First-principles data

K4MgCdSn2 in P-6m2; HSE06; computed bandgap energy: 0.0 eV
TbH2Br in R-3m; r²SCAN+rVV10 (remark: 4f levels left out); computed bandgap energy: 2.0 eV
CaSn3Se4 in Pm; HSE06; computed bandgap energy: 0.6 eV
PtCuAu in Cmcm; HSE06; computed bandgap energy: 0.0 eV
Na3PaTi2S6 in C2/m; HSE06; computed bandgap energy: 1.2 eV
Na2Co2(C2O4)3·2H2O in P2_1/c; HSE06; computed bandgap energy: 4.4 eV
IrSnP in P2_1/c; HSE06; computed bandgap energy: 0.0 eV
FeNi14Ge in Amm2; HSE06; computed bandgap energy: 0.0 eV
Mg6ZnCrO8 in P4/mmm; HSE06; computed bandgap energy: 0.0 eV
HgIr2S4 in Fd-3m; HSE06; computed bandgap energy: 1.9 eV
Sr2CdSnCl8 in P2/m; HSE06; computed bandgap energy: 4.1 eV
Ba3LaRu2O9 in P63/mmc; HSE06; computed bandgap energy: 1.5 eV
CeScSe3 in Cmcm; r2SCAN; computed bandgap energy: 0.1 eV
K3Cu2HgCl9 in C2/m; HSE06; computed bandgap energy: 0.3 eV
MnTaO4 in P-1; HSE06; computed bandgap energy: 2.8 eV
CuPdO3 in Cmc21; HSE06; computed bandgap energy: 0.3 eV